First-principles data

Formula; Space group; Case; Method; Mean surface energy [J/m²]; Mean tensile surface stress averaged over directions [N/m]
monoclinic Cu2CdSnSeS3(010) slab; #8; terminated by a half layer of CuS, with CuS beneath and, on the other side, terminated by a half layer of CuS, with CdSnSeS beneath; r²SCAN; 0.53; 0.2
tetragonal Ca3Ag2Zn(100) slab; #123; terminated by 3 Ca, with Ag2Zn beneath and, on the other side, Ag2Zn-terminated, with 3 Ca beneath; r²SCAN; 0.85; 0.1